Calculated properties

| compound | space group | system | functional | remark | result |
|---|---|---|---|---|---|
| tetragonal In2SnS | I-42d, tetragonal | +1.5% equibiaxial strain in (001), other strain components zero | PET-OMat-S (machine-learned potential) | - | energy relative to the unstrained cell 3.325 meV/atom; mean in-plane stress, positive in tension 1.076 GPa |
| hexagonal Mg2ZnO3 | P-6m2, hexagonal | biaxially strained by +2% in the (0001) plane | GGA-PBEsol | - | energy relative to the unstrained cell 6.064 meV/atom; mean in-plane stress, positive in tension 4.362 GPa |
| MgCu2HfTe4 | I-42m | -1% biaxial strain in the (001) plane | r²SCAN | - | energy relative to the unstrained cell 0.974 meV/atom; mean in-plane stress, positive in tension -0.526 GPa |
| phi-AgIn2 | - | -3% equibiaxial strain in (001), other strain components zero | GGA-PBEsol | doubtful: the k-mesh, or the interpolation on it, may be too coarse | energy relative to the unstrained cell 21.27 meV/atom |
| trigonal BeCd2Te3 | P3m1, trigonal | biaxially strained by +2.4% in the (0001) plane | GGA-PBEsol | - | energy relative to the unstrained cell 7.818 meV/atom; mean in-plane stress, positive in tension 1.701 GPa |
| NiCu2In4 | R-3m | +3% biaxial strain in the (0001) plane | HSE | doubtful | energy relative to the unstrained cell 9.775 meV/atom |
| tetragonal Ac2SeSBr2 | P-4m2, tetragonal | biaxially strained by +0.5% in the (001) plane | r2SCAN+D3(BJ) | - | energy relative to the unstrained cell 0.553 meV/atom; mean in-plane stress, positive in tension 0.543 GPa |
| RaSrBr4 | R-3m | +3% biaxial strain in the (0001) plane | GGA-PBEsol | - | energy relative to the unstrained cell 6.362 meV/atom; mean in-plane stress, positive in tension 0.935 GPa |
| orthorhombic Sn2Si2CGe3 | Amm2, orthorhombic | uniaxial [001] strain of -3% | HSE | - | energy relative to the unstrained cell 6.062 meV/atom; uniaxial stress, positive in tension -2.822 GPa |
| monoclinic Rb2PdHg2Cl8 | C2/m, monoclinic | sheared by +2.25% between the [010] and [001] axes | mBEEF | - | energy relative to the unstrained cell 0.176 meV/atom; shear stress 0.081 GPa |
| B2 CoGa | - | uniaxial [001] strain of -1% | SG4 | - | energy relative to the unstrained cell 0.546 meV/atom; uniaxial stress, positive in tension -1.355 GPa |
| tetragonal Sn2GeSi5 | P-42m, tetragonal | uniaxial [110] strain of +4.5%, laterally clamped | GGA-PBEsol | - | energy relative to the unstrained cell 18.21 meV/atom; uniaxial stress, positive in tension 5.306 GPa |
| rhombohedral InGa3P2Sb2 | R3m, rhombohedral | sheared by +1.5% between the [11-20] and [1-100] axes | DFT-LDA | - | energy relative to the unstrained cell 0.654 meV/atom; shear stress 0.558 GPa |
| cubic CdLa3O | Pm-3m, cubic | uniaxial [110] strain of -1% | HSE12s | - | energy relative to the unstrained cell 0.849 meV/atom; uniaxial stress, positive in tension -0.991 GPa |
| FeCuC5N6O | I4mm | -1.2% biaxial strain in the (001) plane | SevenNet-l3i5+D3(BJ) (machine-learned potential) | - | energy relative to the unstrained cell 1.283 meV/atom; mean in-plane stress, positive in tension -0.740 GPa |
| orthorhombic Mg2Zn2S3Te | Amm2, orthorhombic | uniaxial [010] strain of -3.6%, laterally clamped | r2SCAN+D3(BJ) | - | energy relative to the unstrained cell 10.16 meV/atom; uniaxial stress, positive in tension -4.014 GPa |
| anatase titanium dioxide | - | uniaxial [110] strain of +0.5% | PET-MAD-S 1.6 (machine-learned potential) | - | energy relative to the unstrained cell 0.146 meV/atom; uniaxial stress, positive in tension 0.826 GPa |
| rhombohedral KIrS2 | R3m, rhombohedral | uniaxial [0001] strain of -1.5% | DFT-LDA | - | energy relative to the unstrained cell 1.218 meV/atom; uniaxial stress, positive in tension -1.384 GPa |
| tetragonal ZrGeO4 (zirconium germanate) | I4_1/amd, tetragonal | biaxially strained by -1% in the (001) plane | optB88-vdW | - | energy relative to the unstrained cell 2.569 meV/atom; mean in-plane stress, positive in tension -3.460 GPa |
| rhombohedral CNH6F | R3m, rhombohedral | biaxially strained by +0.5% in the (0001) plane | PBEsol+D3(BJ) | - | energy relative to the unstrained cell 0.058 meV/atom; mean in-plane stress, positive in tension 0.237 GPa |
| trigonal SbS | P-3m1, trigonal | sheared by +0.75% between the [11-20] and [0001] axes | vdW-DF-C09 | - | energy relative to the unstrained cell 0.138 meV/atom; shear stress 0.274 GPa |
| 2H-tungsten disulfide | - | uniaxial [11-20] strain of +3% | r2SCAN+D3(BJ) | - | energy relative to the unstrained cell 11.12 meV/atom; uniaxial stress, positive in tension 6.487 GPa |
| B3 beryllium sulfide | - | biaxially strained by -1% in the (110) plane | PET-OMat-S (machine-learned potential) | - | energy relative to the unstrained cell 1.904 meV/atom; mean in-plane stress, positive in tension -2.163 GPa |
| diamond (carbon) | - | uniaxial [111] strain of -1.2% | GGA-PBEsol | - | energy relative to the unstrained cell 3.256 meV/atom; uniaxial stress, positive in tension -15.04 GPa |